Simulation summary

r2SCAN meta-GGA run on CoSi2 (space group Fm-3m), cleavage through a sheet of Fe on Co sites in the (111) plane, fluorite-type structure, 2.05 Fe per nm² or 1 per 4 primitive cells of the plane, neutral cell, cut between atomic planes 1.53 Å apart, with Si outermost on both sides (remark: not checked against measurements) finished: change in unrelaxed cleavage energy per Fe atom with respect to the pristine crystal = -0.19 eV, ideal cleavage strength (rigid separation) = 30.6 GPa, relative change in cohesive strength (peak traction) vs. the pure crystal = -0.4 %